Compound, Space group, Case, Theory, Result
ZB AsIn, -, "interstitial fluorine atom, charge state -1", PBEsol, shortest F–In distance around F (×3) 2.45 Å; separation between fluorine and its 4th closest neighboring indium atom 2.47 Å; shortest F–As distance around F (×6) 3.14 Å
zincblende InP, F-43m, "fluorine dopant on a phosphorus site, q = +2, F displaced from the lattice site after relaxation", r2SCAN, interatomic distance from F to each of its 2 nearest In among the neighbours of F and of its original site 2.27 Å; F–In distance for the 3rd nearest In atom among the neighbors of F and of its initial site 3.43 Å; F–In distance (4th nearest In among the neighbors of F and of its original site) 3.56 Å